Q: What does r2SCAN give for La3Mg4Ir4 (No. 71)?
A: The Mg–Ir nearest-neighbor distance is 2.67 angstrom and the La–Ir nearest-neighbor distance is 3.02 angstrom.